Computed values

Crystal, Case, Theory, Remark, Result
Si-for-Al substitution at the CSL interface of Al3Sc(111) and N-terminated TiN(111), "on the most open Al position, 1 solute per 0.87 nm², 1:4 surface-cell ratio, 0° in-plane rotation, TiN under -3.4% and -3.4% strain", r2SCAN, "not checked against measurements; an idealized interface, with no sites tried inside the TiN", E_seg relative to a substitutional site in bulk Al3Sc (negative if bound) -0.18 eV
Ag substituting for Al at the Σ5 (210)[001] symmetric tilt grain boundary in L1_2-Al3Sc, "substitutional at the most compressed Al site, one solute per 1.12 nm²", r2SCAN, not checked against measurements, E_seg relative to a substitutional site in bulk Al3Sc (negative if bound) -0.03 eV
Cl_Sc substitutional defect at the Al3Sc(111)/Ru(0001) coincidence-lattice interface, "Sc-site substitution 1.3 Å from the interfacial plane, one impurity atom per 0.87 nm², supercell of 3:13 surface unit cells, 16.1° in-plane rotation, 2.7% and 2.7% strain applied to Ru", r2SCAN, "not checked against measurements; an idealized interface, with no sites tried inside the Ru; the solute relaxes over 1 Å off that site", E_seg relative to a substitutional site in bulk Al3Sc (negative if bound) -0.42 eV
Cl substituting for Sc at the coincidence interface of Al3Sc(111) with O-terminated α-quartz SiO2(0001), "substituting on the most compressed Sc site, one solute atom per 0.87 nm², matched at 3:4 surface cells, rotated by 30°, SiO2 strained by 1.7% and 1.7%", r2SCAN, "not checked against measurements; an idealized interface, with no sites tried inside the SiO2; the partner has distorted; a lower structure may exist; the solute relaxes over 1 Å off that site", E_seg relative to a substitutional site in bulk Al3Sc (negative if bound) -4.08 eV
Cl_Sc substitutional defect at the Al3Sc(111)/Ti(0001) coincidence-lattice interface, "1 solute per 0.87 nm², 1:4 surface unit cell match, twist angle 0°, Ti strain -1.6% and -1.6%", RPBE, "not checked against measurements; an idealized interface, with no sites tried inside the Ti", "E_seg,min (from a substitutional site in bulk Al3Sc, negative if bound) -2.23 eV"
Si-for-Al substitution at the CSL interface of Al3Sc(111) and WC-type TaN(0001) (N-terminated), "one impurity atom per 0.87 nm², near-coincidence match of 1:4 surface cells, in-plane rotation 0°, misfit accommodated by straining TaN -1.6% and -1.6%", RPBE, "not checked against measurements; an idealized interface, with no sites tried inside the TaN", "E_seg,min (from a substitutional site in bulk Al3Sc, negative if bound) -0.11 eV"
S substituting for Al at the metastable form of the coincidence interface of Al3Sc(111) with N-terminated wurtzite AlN(000-1), "substituting for Al 1.5 Å from the interface plane, one solute atom per 1.16 nm², matched at 4:13 surface cells, rotated by 13.9°, AlN strained by 3.2% and 3.2%", r2SCAN, "not checked against measurements; an idealized interface, with no sites tried inside the AlN; the clean interface may be only metastable; the solute relaxes over 1 Å off that site", E_seg relative to a substitutional site in bulk Al3Sc (negative if bound) -1.85 eV